DFT results

With harmonic transition-state theory on r2SCAN+rVV10//rev-vdW-DF2, we obtain for the dissociation of adsorbed SiHCl2 into adsorbed SiHCl and Cl on Ru(0001) (remark: the same calculation in rev-vdW-DF2 missed its lab check on barriers; the barrier may be far too high, as the path may not begin at the reactant's lowest pose) a decadic logarithm of the forward rate coefficient in s⁻¹ at 200 °C of 5.5, a decadic logarithm of the forward rate coefficient in s⁻¹ at 300 °C of 6.7, a decadic logarithm of the forward rate coefficient in s⁻¹ at 400 °C of 7.6 and a log10 of the reverse rate coefficient in s⁻¹ per surface site at 300 °C, for unit coverages of the reacting species of 0.9. Calculations on an H on metal at interstitial H (charge -1) in amorphous In-Ga-Zn oxide (In:Ga:Zn = 4:2:3) with LAK on r2SCAN geometries (remark: such values missed their lab check, which had only other elements; a learned potential made the glass; some sites include a lasting rearrangement of the glass; most sites probably have a lower form) yield a ²H C_Q magnitude (mean of 23 sites) of 0.058 MHz, a min. absolute ²H QCC (C_Q, 23 sites) of 0.035 MHz, a highest absolute value of C_Q(²H) across 23 sites of 0.076 MHz, a site-to-site variation in the absolute ²H quadrupole coupling constant C_Q (1σ, 23 sites) of 0.012 MHz, a size of the quadrupole coupling C_Q of ²H (mean over the 8 sites where it's bonded to 2 In) of 0.060 MHz and a size of the quadrupole coupling C_Q of ²H (mean over the 5 sites where it's bonded to 1 In and 1 Zn) of 0.066 MHz. Calculations on amorphous SiBCN with 8% H and one added La atom (midgap Fermi level) with DD-PBE0 on r2SCAN geometries (remark: not checked against measurements; the glass is a bond-switching model; the guest binds to a flaw of the glass in some cells) yield a most stable charge state of 1 e. With ωB97M-V//r2SCAN+rVV10, we obtain for the reaction BH3(g) → BH2* + H* (dissociative adsorption) at the two atoms of one dimer (bare Ge and bare Ge) on hydrogen-passivated (2×1) reconstruction of the silicon (001) surface, outside the reaction site (lateral cell area of 2.36 nm²) (remark: r2SCAN+rVV10 missed its lab check on barriers) an activation energy with respect to the adsorbed reactant of 0.00 eV, an ETS relative to separated reactants of -1.55 eV and a reverse barrier of 0.18 eV.